YSc4InN6 (Cm), -1.5% uniaxial strain along [010]
functional: r2SCAN
V/N: 12 Å³ per atom